Computed values

r²SCAN run on Er2RuIr (space group P4/mmm, no. 123), (210) face finished: electron work function = 3.14 eV
r²SCAN run on NbW9 (space group P2/m, no. 10), (101) face finished: electron work function = 4.34 eV